First-principles data

Ag2SnSbSe4 in I4/mmm; r²SCAN+rVV10; width of the hyperbolic frequency range 0.00 eV; mean imaginary part of the interband dielectric function from 800 to 2500 nm 34
La2Pd4ZnSi3 in P-4m2; r²SCAN; width of the hyperbolic frequency range 0.00 eV; mean imaginary part of the interband dielectric function from 800 to 2500 nm 34
La6SbP2Se3 in C2/m; r²SCAN+rVV10; width of the hyperbolic frequency range 0.00 eV; mean imaginary part of the interband dielectric function from 800 to 2500 nm 4.3
La2Cu3Ga4Al in P-4m2; r²SCAN; width of the hyperbolic frequency range 0.00 eV; mean imaginary part of the interband dielectric function from 800 to 2500 nm 28
Ta7Nb5 in Immm; r²SCAN; width of the hyperbolic frequency range 0.00 eV; mean imaginary part of the interband dielectric function from 800 to 2500 nm 8.6
Ti3TaC2N2 in R-3m; r²SCAN; width of the hyperbolic frequency range 0.00 eV; mean imaginary part of the interband dielectric function from 800 to 2500 nm 11
Mg8PtCu2 in C2/m; r²SCAN; width of the hyperbolic frequency range 0.00 eV; mean imaginary part of the interband dielectric function from 800 to 2500 nm 42
Sc6RuRh5 in Cmmm; r²SCAN; width of the hyperbolic frequency range 0.00 eV; mean imaginary part of the interband dielectric function from 800 to 2500 nm 48
Tl4PoSe5 in I4/m; r²SCAN+rVV10; width of the hyperbolic frequency range 0.39 eV; mean imaginary part of the interband dielectric function from 800 to 2500 nm 23
YCu11Si in C2/m; r²SCAN; width of the hyperbolic frequency range 0.00 eV; mean imaginary part of the interband dielectric function from 800 to 2500 nm 55
Sc3AgS in Pnma; r²SCAN; width of the hyperbolic frequency range 0.00 eV; mean imaginary part of the interband dielectric function from 800 to 2500 nm 38
Rh3Au2Bi8 in Cmmm; r²SCAN+rVV10; width of the hyperbolic frequency range 0.00 eV; mean imaginary part of the interband dielectric function from 800 to 2500 nm 42
Sc2MgAg2Au2In in P-4m2; r²SCAN; width of the hyperbolic frequency range 0.00 eV; mean imaginary part of the interband dielectric function from 800 to 2500 nm 34
SrRhN in P4_2/mmc; r²SCAN; width of the hyperbolic frequency range 0.55 eV; mean imaginary part of the interband dielectric function from 800 to 2500 nm 10
Y3Cu8In in R3m; r²SCAN; width of the hyperbolic frequency range 0.00 eV; mean imaginary part of the interband dielectric function from 800 to 2500 nm 48
Ca2Zn5Ge in Cmcm; r²SCAN; width of the hyperbolic frequency range 0.00 eV; mean imaginary part of the interband dielectric function from 800 to 2500 nm 43
Ni2GaGe2 in Pmmn; r²SCAN; width of the hyperbolic frequency range 0.00 eV; mean imaginary part of the interband dielectric function from 800 to 2500 nm 37
MgPtAl4 in Cmcm; r²SCAN; width of the hyperbolic frequency range 0.00 eV; mean imaginary part of the interband dielectric function from 800 to 2500 nm 47
La3Fe in P-1; r²SCAN; width of the hyperbolic frequency range 0.00 eV; mean imaginary part of the interband dielectric function from 800 to 2500 nm 39
Rh6PdPt in P4/mmm; r²SCAN; width of the hyperbolic frequency range 0.00 eV; mean imaginary part of the interband dielectric function from 800 to 2500 nm 69
Nb11W in Immm; r²SCAN; width of the hyperbolic frequency range 0.00 eV; mean imaginary part of the interband dielectric function from 800 to 2500 nm 20
La2Pd4InGa3 in P-4m2; r²SCAN; width of the hyperbolic frequency range 0.00 eV; mean imaginary part of the interband dielectric function from 800 to 2500 nm 41
Rh5CuZn4 in P4/mmm; r²SCAN; width of the hyperbolic frequency range 0.00 eV; mean imaginary part of the interband dielectric function from 800 to 2500 nm 25
Mg3RhAg in Cmcm; r²SCAN; width of the hyperbolic frequency range 0.00 eV; mean imaginary part of the interband dielectric function from 800 to 2500 nm 32